First-principles data

Crystal	Symmetry	Case	Theory	Remark	Result
YAG (YAG)	Ia-3d	palladium incorporated on the aluminum sublattice, at the 16a Wyckoff position with 6 O nearest neighbours, average distance 1.92 Å	HSE	-	zero-phonon line for hole capture in charge state -1 3.34 eV; E_rel (h⁺ capture at q = -1) 1.36 eV; mean energy of the phonons coupled to hole capture by a centre of charge -1 61 meV; lower-bound estimate of the Huang–Rhys parameter S for hole trapping in charge state -1 22.4; classical energy barrier for hole capture by multiphonon emission at charge -1 0.72 eV; luminescence band maximum for radiative capture of a hole by the defect with charge -1 1.98 eV
clean β-Ga2O3(010) slab	-	Si atom (bonded to 3 C and Cl) of intact adsorbed SiMe3Cl, surface coverage 0.73 nm⁻²	r2SCAN ΔSCF on r2SCAN+rVV10 geometries	its lab check passed, but had no case like this; the surface is metastable, as it has a lower form; at best metastable, as a reacted form is lower	Si 2p3/2 BE (vs. E_vac of the adsorbate-free surface, one-point calibration to experiment) 107.68 eV
4H-silicon carbide	P63mc	vanadium incorporated on the silicon sublattice next to magnesium incorporated on the silicon sublattice, 4H polytype, charge -2, C1 symmetry, local vibrational mode: the highest of 4, mostly of atoms other than the defect's Mg, in a phonon gap	HSE06 at r2SCAN's lattice	its lab check passed, but had no case like this	harm. freq. 707 1/cm
polar Pca2₁ Hf0.5Zr0.5O2 containing Zn on 3.12% of cation sites together with compensating O-site vacancies on 1.56% of O sites	-	(111) film, +2% biaxial strain, Zr16Hf15ZnO63 SQS cell, homogeneous polarization switching with polar and spacer layers interchanged	r2SCAN+rVV10	not checked against measurements; another path to the same state is lower	switching barrier Eb 67.4 meV per formula unit
aluminum nitride	-	nitrogen vacancy next to calcium incorporated on the aluminum sublattice, total magnetic moment 0 μB for q = 0 and 1 μB for q = -1	HISS	from an extrapolated curve; such barriers missed their lab check, and real ones can be far lower	classical electron trapping barrier from configuration-coordinate potential energy curves, defect charge 0 before capture 0.10 eV
Ga7AlAs8	F-43m	hafnium incorporated on the gallium sublattice, ordered alloy, 24g site, 4 As neighbours at a mean 2.46 Å	r2SCAN with HSE06 band edges	this method missed its lab check on levels	zero-phonon line for hole capture in charge state 0 1.29 eV; E_rel (h⁺ capture at q = 0) 0.07 eV; emission linewidth at 300 K for hole capture by the 0 charge state 0.14 eV
surface reaction WCl6* → WCl5* + Cl* on silicon-terminated tetragonal WSi2(112) precovered with 4.8 CH3/nm²	-	simulation cell of 1.24 nm² in the surface plane	optB88-vdW//rev-vdW-DF2	this method puts whole depositions too far uphill; includes a transfer of charge that depends on the cell, and is probably overstated; an adsorbed state may be short-lived	reaction energy for separately adsorbed reactants and products 0.26 eV
gaseous Al(NEt2)2	-	name: bis(diethylamido)aluminium	G0W0@ωB97X-D3(BJ)//ωB97X-D3(BJ)	not checked against measurements	binding energy of occupied level 13, counted from the highest, with levels of like energy grouped 13.9 eV; binding energy of occupied level 14, counted from the highest, with levels of like energy grouped 14.3 eV; binding energy of occupied level 15, counted from the highest, with levels of like energy grouped 14.6 eV; binding energy of occupied level 16, counted from the highest, with levels of like energy grouped 15.5 eV; binding energy of occupied level 17, counted from the highest, with levels of like energy grouped 15.8 eV; binding energy of occupied level 18, counted from the highest, with levels of like energy grouped 16.5 eV
Co(CH3CH(CH3)NC(CH2)NCH(CH3)CH3)(iPr-amd) adsorbed on Co/Si-terminated CoSi2(110)	-	iPr-amd: N,N'-diisopropylacetamidinate	RPBE//rev-vdW-DF2	the same calculation in rev-vdW-DF2 missed its lab check	formation energy relative to Co(s), CH4(g), NH3(g) and H2(g) 19.35 eV
amorphous In-Zn oxide (In:Zn = 1:5)	-	O atom (bonded to 1 In and 3 Zn at 1.96 to 2.35 Å), defect-free, quenched sample 6	LAK on r2SCAN geometries	such values missed their lab check; a learned potential made the glass	¹⁷O NMR quadrupolar coupling parameter C_Q -1.49 MHz
ferroelectric LiNbO3	R3c	Ti on Nb's site, with the pure elements as reservoirs	HSE	a hybrid suits this metal reservoir poorly; not checked against measurements	formation energy for EF in the middle of the band gap 0.31 eV
M-phase (P21/c) HfO2 (111) film with 6 layers of metal ions and vacuum on both sides	-	gadolinium doping in the second cation plane, 2 Gd in place of Hf plus 1 O vacancy per 49 Å², bare surfaces	r2SCAN+rVV10	not checked against measurements	⟨ECoN⟩ of Gd 6.55; average Gd–ligand distance in the first coordination shell 2.312 Å; average Bader charge on the gadolinium atoms 2.13 e; shortest Gd–Gd distance 3.54 Å; shortest Gd–V_O distance 3.50 Å; average bond vector change in regions remote from the dopants 0.04 Å
(0001) face of beta-Si3N4 carrying 6.0 NH2 sites and 6.0 NH sites per nm²	-	band of the Si-N stretch of NH2 bonded to Si (2 modes per cell) at the reacting site before the step N-H* + SiMe2(NMe2)2 → N-SiMe(NMe2)2* + CH4, lateral cell size 1.5 nm²	GGA-PBEsol	not checked against measurements; rough, from few k-points	in-plane infrared intensity Ix + Iy per cell 250 km/mol
Si0.5Ge0.5(100)-(2×1) with its dimer atoms each bearing one F	-	etch step (*Si)2(*SiF)GeF + HF(g) → (*Si)2GeF2 + *SiHF (HF breaking the Ge-Si dimer bond), 1.22 nm² cell, Ge site starting with one 1.74 Å bond to F and 2.40, 2.41 and 2.46 Å bonds to Si	ωB97M-V//r2SCAN+rVV10	r2SCAN+rVV10 missed its lab check on barriers; one random arrangement of the alloy	intrinsic activation energy (relative to the adsorbed reactant) 1.86 eV
IGZO	P2/m	indium vacancy next to magnesium incorporated on the zinc sublattice, cation-ordered model, 6-fold O-coordinated In site, mean neighbour distance 2.19 Å, spin moment 2 μB at charge -1 and 1 μB at charge -2	HSE	the same atoms are lower as another defect; the carrier changes its orbital on the way; from an extrapolated curve; such barriers missed their lab check, and real ones can be far lower	classical electron trapping barrier from configuration-coordinate potential energy curves, defect charge -1 before capture 0.05 eV; electron capture barrier from Marcus theory (initial charge state -1) 0.09 eV; classical activation energy for hole capture at charge -2, from the CC diagram 0.02 eV; ΔEb for h⁺ capture (Marcus), initial charge state -2 0.01 eV
amorphous indium silicon oxide (In:Si = 5:1 in atomic ratio) with interstitial hydrogen	-	number of atoms: 155, sample index: 3	DD-PBE0 + transition-state theory with r2SCAN prefactors	a learned potential made the glass; the activation energy is too high, to judge by measurements on In-Ga-Zn oxides	Arrhenius Ea of defect diffusivity D, charge +1, 100–400 °C 1.47 eV; log10 of the diffusion prefactor in cm²/s (charge +1, 100 to 400 °C) -1.1
bare Pd(111) substrate	-	ordered monolayer of the carboxylic acid C11H5F17O2 (R-COOH → RCOO* + ½ H2, R = 1H,1H,2H,2H-perfluorodecyl)	optB88-vdW on rev-vdW-DF2 geometries	this kind of calculation missed its lab check; r2SCAN+rVV10's magnetism here may be an artefact; at one density or more, without spin, though the layer may be magnetic	most stable coverage by energy per molecule (among 2.54, 3.05 and 3.81) 3.05 molecules/nm²
Ge(111):H (one H per top Ge atom) after 4.8 nm⁻² of the H is displaced by F	-	removal of one surface atom as GeF2(g), lateral cell area of 1.25 nm²	rev-vdW-DF2//r2SCAN+rVV10	not checked against measurements; an upper bound	removal energy of the most easily removed site found, with surface species providing any ligands 2.25 eV
gallium nitride	-	niobium incorporated on the gallium sublattice, charge 0, spin 1, about C3v symmetry, nucleus: N with 4 Ga at 1.94 to 1.96 Å, 5.07 Å from the atom with the most spin, mean of 3 alike	DD-PBE0 on HSE06 geometries	-	isotropic part of the nitrogen-14 hyperfine tensor 1.18 MHz; ¹⁴N anisotropic hyperfine constant b (A∥ = a + 2b) 0.11 MHz; ¹⁴N nuclear quadrupole coupling constant -0.04 MHz; spin-up minus spin-down electron count in the atom's Voronoi cell 0.004 electrons
(110) CuCl surface	-	reaction Cu* + Cl* + Hdmae(g) → Cu vacancy + Cu(dmae)(g) + HCl(g) (dmae = 2-dimethylaminoethoxide) at a top Cu atom (originally bonded to 3 Cl), lateral cell area of 1.60 nm²	HSE06-D3(BJ)//r2SCAN+rVV10	r2SCAN+rVV10 missed its lab check on which materials etch; the whole slab distorted, so it may not be the real surface	overall reaction energy, normalised to the number of atoms removed 3.93 eV
Mn-doped InGaZnO4 (R3m, 11.1% of In sites substituted, 1.4×10²¹ cm⁻³)	-	crystalline, Ga and Zn in distinct layers, ordered neutral dopants, lattice constants fixed at pristine r2SCAN values, SOC neglected	r²SCAN	not checked against measurements; other states lie between the host-like edges	calculated bandgap shift upon doping, measured between the host-like band edges 0.089 eV
gaseous TeO2(OH)	-	name: hydroxodioxotellurium	binary-encounter-Bethe (BEB) theory on G0W0 levels//ωB97X-D3(BJ)	not checked against measurements	total EI cross section (100 eV) 9.20 Å²; total EI cross section (200 eV) 7.69 Å²; total EI cross section (500 eV) 4.71 Å²; total EI cross section (1000 eV) 2.90 Å²
initially bare α-Al2O3(1-102), after adsorbing 4.1 HBr per nm²	-	reaction HBr(g) → HBr(surface, split or whole), 1.22 nm² cell	HSE06//r2SCAN+rVV10	not checked against measurements	cumulative average reaction energy up to this coverage, starting from zero -1.71 eV; average ΔE of reaction over the coverage range from 1.6 per nm² to the present coverage -1.68 eV
cleavage of B-O in BF2-OSi(OH)3 (cluster model for borosilicate glass) by HF alongside H3PO4, in water	-	explicit solvation by 3 extra waters, 1 molar etchant in preassociated form, associative channel	ωB97M-V/SMD//B3LYP-D4	this method missed its lab check; rough, as its top isn't a saddle	gas-phase electronic contribution to the activation free energy at 25 °C 86.3 kJ/mol; continuum solvation component of the Gibbs free energy barrier at 25 °C 14.1 kJ/mol; zero-point energy contribution to the Gibbs free energy of activation at 25 °C -9.5 kJ/mol; thermal enthalpy term in the activation free energy at 25 °C 6.0 kJ/mol; entropy correction (-TΔS) to the Gibbs activation energy at 25 °C -15.2 kJ/mol